Calculated properties

Calculations on LaO₈V₂Y (space group No. 82) ((100)-plane biaxial strain: -3%, cell clamped out of plane) with r²SCAN yield a static relative permittivity of 15.8.